| crystal | method | remark | energy change on dissociation at 0 K [eV] |
|---|---|---|---|
| gas-phase dissociation Sb(iPr)Cl2⁻ → Sb(iPr)Cl⁻ + Cl | ωB97M-V//ωB97X-D3(BJ) | not checked against measurements | 3.58 |